Computed values

revPBE gives FeB-type hafnium monosilicide (001) (film 10.5 angstroms in thickness) (remark: doubtful: it includes the strain energy of another functional's geometry) a surface formation energy of 2.19 J/m².

DFT-PBEsol predicts that ordered Sn₀.₅Si₀.₅O₂ (Cmmm, orthorhombic) has an a-axis length of 6.280 Å, a b lattice parameter of 6.438 Å and a c of 2.957 Å.